Simulation summary

Q: What does AM05 give for AgPd3Au2Sn8 (space group Pm)?
A: The theoretical energy band gap is 0.0 eV.

Q: What does HISS give for Rb2Sn3Te5 (space group C2/m)?
A: The theoretical energy band gap is 0.5 eV.

Task: estimate the hybrid DFT (HSE06) result for AgInZnGeTe4 (space group I-4).
Answer: theoretical energy band gap 1.0 eV

Q: What does N12 give for Li2GaMnSe4 (space group P2/m) (without spin polarization)?
A: The theoretical energy band gap is 0.0 eV.

Task: estimate the hybrid DFT (HSE06) result for AuCoO2 (space group P6_3/mmc) (uniaxial [0001] strain of -2.25%, laterally clamped).
Answer: theoretical energy band gap 1.4 eV

Q: What does hybrid DFT (HSE06) give for Ba6Au3Sb2As (space group C2/m) (Immm site ordering) (remark: doubtful: the k-points may have missed a band edge, or a crossing of bands)?
A: The theoretical energy band gap is 0.9 eV.

Q: What does hybrid DFT (HSE06) give for ordered Ga0.25Al0.75Sb0.25As0.75 (space group P3m1) ((0001) biaxial strain, ε∥ = +2.4%, ε⊥ = 0)?
A: The theoretical energy band gap is 0.5 eV.

Task: estimate the hybrid DFT (HSE06) result for MnHg3Se4 (space group P-43m) (↑↓↑↓ spin stacking of (111) planes).
Answer: theoretical energy band gap 0.7 eV

Task: estimate the DFT (PBEsol) result for ScMn2Ga5 (space group I4/mmm) (spins alternating (100) planes).
Answer: theoretical energy band gap 0.0 eV

Task: estimate the BEEF-vdW result for ZnIrBr6 (space group R-3).
Answer: theoretical energy band gap 0.0 eV

Task: estimate the DFT (r2SCAN) result for Ba2MnZnO2SeS (space group P3m1) (without spin polarization).
Answer: theoretical energy band gap 0.0 eV

Task: estimate the HISS result for ordered TiTa0.5Nb0.5NiAl5 (space group I4/mmm).
Answer: theoretical energy band gap 0.0 eV